Computed values

When ZnTl2Se4 (space group I-42m) is calculated with HSE, the calculated smallest direct gap is 0.786 eV. We ran GW (G0W0@r2SCAN) on CaPtAs2O8 (space group C2/m) and found that its calculated band gap is 3.7 eV. When ordered In0.2Al0.8Sb0.8P0.2 (space group Cm) is calculated with PET-MAD-S 1.6+D3(BJ) (machine-learned potential), the formation energy is -0.3 eV per atom. When Sn5GeSi3C (space group Cm) (under an applied pressure of 0.5 GPa) is calculated with HSE, the calculated band gap is 0.0 eV. We ran r²SCAN on MgScCu2 (space group P63/mmc) (at the lattice parameters of MgLaCu2) (remark: doubtful: it relaxed to a cell whose proportions differ from the given one's by over 8%) and found that its density of states within about 0.2 eV of the Fermi level is 0.720 states/eV per atom. We ran GGA-PBEsol on Pb2HgSn3Se6 (space group C2/m) (remark: without LO-TO splitting) and found that its highest zone-center phonon is 152 cm⁻¹. We ran GGA-PBEsol on MoAu4 (space group R-3m) (remark: without LO-TO splitting) and found that its highest zone-center phonon is 201 cm⁻¹. We ran PET-OMAD-S (machine-learned potential) on Ge5Si7 (space group P3m1) and found that its shear modulus (Hill average) is 46.27 GPa, its Young's modulus (Hill average) is 116.0 GPa, its elastic constant C11 is 148.0 GPa, its elastic constant C12 is 48.18 GPa, its elastic constant C13 is 39.74 GPa and its elastic constant C33 is 155.2 GPa. When GaAl3PBi3 (space group Cm) is calculated with HSE, the calculated band gap is 0.0 eV. When A15 V3Ir (space group Pm-3n) (+0.75% shear strain between [001] and [110]) is calculated with r²SCAN (remark: doubtful: the differences between the cells may be largely numerical noise or rounding; without LO-TO splitting), the highest zone-center phonon is 345 cm⁻¹. When Y2Co4SiGeAs2 (space group Amm2) is calculated with OFR2 (remark: doubtful: it includes the strain energy of another functional's geometry), the formation energy is -0.8 eV per atom. We ran r²SCAN on ordered W0.5Mo0.5Si0.25Ge1.75 (space group I4mm) and found that its formation energy is 0.0 eV per atom. We ran GGA-PBEsol on Rb2ZnSnTe4 (space group I-42m) (on the lattice of Rb2ZnGeTe4) and found that its lowest optical phonon at the zone centre (negative if imaginary) is 41.19 cm⁻¹. When ordered Sc0.75In0.25N (space group Pm-3m) (under an applied pressure of 7.5 GPa) is calculated with PBEsol on HSE06 bands + SOC, the electron mobility at 300 K (mean over directions) is 415.0 cm²/(V s) and the hole mobility at 300 K (mean over directions) is 256.4 cm²/(V s). We ran HSE on LaBiSc2O6 (space group R3) (at the lattice parameters of LaBiAl2O6) and found that its lowest optical phonon at the zone centre (negative if imaginary) is 70.64 cm⁻¹. When NiSi2P3 (space group Imm2) (+2% uniaxial strain along [100]) is calculated with GGA-PBEsol, the lowest optical phonon at the zone centre (negative if imaginary) is 129.6 cm⁻¹.